Calculated properties

## AgLiF₆ (space group P3̄1c), (112̄0) slab, atoms: as cut
r2SCAN+rVV10 results
ionisation potential from a semi-local functional: 7.41 eV
CBM depth below vacuum (semi-local functional): 5.43 eV

## CaTiBr6 (space group C2), (001) surface
r2SCAN+rVV10 results
ionisation potential from a semi-local functional: 7.26 eV
CBM depth below vacuum (semi-local functional): 5.57 eV

## YGaF6 (space group R-3), (01-12) surface, against: GaAs
r2SCAN+rVV10 results
ionisation potential from a semi-local functional: 9.59 eV
CBM depth below vacuum (semi-local functional): 1.83 eV

## InScF₆ (space group P2/c), (001) slab, against: InP
DFT (r2SCAN) results
ionisation potential from a semi-local functional: 11.16 eV
CBM depth below vacuum (semi-local functional): 4.73 eV

## AlBiBa₃O₃ (space group P2₁/m), (001) slab
r2SCAN+rVV10 results
ionisation potential from a semi-local functional: 3.62 eV
CBM depth below vacuum (semi-local functional): 2.33 eV

## Lu2Si2O7 (space group C2/m), (110) surface, against: SiC
DFT (r2SCAN) results
ionisation potential from a semi-local functional: 7.37 eV
CBM depth below vacuum (semi-local functional): 2.06 eV

## TcLi₃O₅ (space group C2/m), (001) slab
r2SCAN+rVV10 results
ionisation potential from a semi-local functional: 7.55 eV
CBM depth below vacuum (semi-local functional): 5.74 eV

## Al₂ZnSb₂I₂ (space group P4̄m2), (001) slab
r2SCAN+rVV10 results
ionisation potential from a semi-local functional: 4.36 eV
CBM depth below vacuum (semi-local functional): 3.46 eV

## Cr₂BiLiO₈ (space group C2), (101) slab
r2SCAN+rVV10 results
ionisation potential from a semi-local functional: 8.04 eV
CBM depth below vacuum (semi-local functional): 5.89 eV

## SnBaI₄ (space group C2/m), (010) slab, atoms: as cut
r2SCAN+rVV10 results
ionisation potential from a semi-local functional: 5.37 eV
CBM depth below vacuum (semi-local functional): 2.93 eV

## BaGeO₃ (space group R3̄), (0001) slab
r2SCAN+rVV10 results
ionisation potential from a semi-local functional: 2.31 eV
CBM depth below vacuum (semi-local functional): -1.56 eV

## TaAlMg₂O₆ (space group R3), (112̄0) slab, against: InP
DFT (r2SCAN) results
ionisation potential from a semi-local functional: 7.78 eV
CBM depth below vacuum (semi-local functional): 2.71 eV